When AlSr$_{2}$BaO$_{4}$F [I4/mcm] ((110) plane strained biaxially by -2.4%, remaining dimensions unchanged) is calculated with HSE06, the theoretical band gap is 6.21 eV.
When VOBr$_{2}$ (vanadium(IV) oxybromide) [Immm] (magnetic moments reversed on every other (110) plane) is calculated with HSE06+D3(BJ), the theoretical band gap is 1.64 eV.
When Sc$_{6}$CN$_{2}$ [C2/m] is calculated with HSE06, the theoretical band gap is 0.00 eV.
We ran r2SCAN+SOC on BaPdBi2 [Cmcm] and found that its theoretical band gap is 0.00 eV.
We ran r2SCAN+SOC on AgTa [P4/nmm] (fixed TaPd cell) and found that its theoretical band gap is 0.00 eV.
We ran TPSS on MoSiGe [P3212] (+1.5% biaxial strain in the (11-20) plane) (remark: doubtful: the gap is so narrow that the bands may be crossed or inverted) and found that its theoretical band gap is 0.07 eV.
We ran HSE06 on Zn$_{2}$Ag$_{3}$CuSr$_{4}$ [Cm] (under biaxial strain of -1% in the (001) plane) and found that its theoretical band gap is 0.00 eV.
We ran PBE0@PBE on ZnCdS$_{2}$ [P3m1] (under biaxial strain of -1% in the (0001) plane) and found that its theoretical band gap is 3.10 eV.
When VMnCoS$_{4}$ [Cm] (moments aligned ↑↑↓) is calculated with HSE06, the theoretical band gap is 0.00 eV.
We ran HSEsol on Al$_{2}$Cr$_{3}$MoC$_{2}$ [P3m1] ((10$\bar{1}$0) plane strained biaxially by +1%, remaining dimensions unchanged) and found that its theoretical band gap is 0.00 eV.
When NiAuCuIn [P4222] is calculated with r2SCAN-L, the theoretical band gap is 0.00 eV.
When cubic perovskite NbSrO$_{3}$ is calculated with LAK, the theoretical band gap is 0.00 eV.
Experiment gives CuInSe2 (I-42d) a band gap of 1.04 eV (298 K). When CuAu-ordered copper indium selenide is calculated with HSE06, the theoretical band gap is 0.68 eV.
When Rb3TaTe4 [I-43m] (+1.2% biaxial strain in the (001) plane) is calculated with vdW-DF2, the theoretical band gap is 1.31 eV.
When BiLa$_{3}$Se$_{2}$ [P$\bar{3}$m1] (under biaxial strain of +1.5% in the (0001) plane) is calculated with HSE06, the theoretical band gap is 0.00 eV.
When InTlCl$_{6}$ [C2] (under biaxial strain of -2.4% in the (001) plane) is calculated with HSE06+D3, the theoretical band gap is 3.88 eV.
When Hf$_{2}$C [P$\bar{3}$m1] is calculated with HSE06, the theoretical band gap is 0.00 eV.
When Cu$_{4}$Pt$_{5}$Mo [P4/mmm] ((001) plane strained biaxially by +2%, remaining dimensions unchanged) is calculated with LDA, the theoretical band gap is 0.00 eV.
We ran N12-SX on Au$_{2}$PtLa [C2/c] (at 4.5 GPa) and found that its theoretical band gap is 0.00 eV.
We ran PBEsol on NiCo$_{2}$Rh [Pmm2] (under biaxial strain of -0.75% in the (001) plane) and found that its theoretical band gap is 0.00 eV.
When V$_{2}$Li$_{2}$SeTe$_{3}$ [P3m1] (at 4 GPa) is calculated with r2SCAN50, the theoretical band gap is 2.67 eV.
When Ni$_{7}$Ta$_{2}$ [C2/m] is calculated with PBEsol, the theoretical band gap is 0.00 eV.
We ran OFR2 on L12 GaFe$_{3}$ [Pm$\bar{3}$m] and found that its theoretical band gap is 0.00 eV.
We ran WC on AsBi [C2/m] and found that its theoretical band gap is 0.00 eV.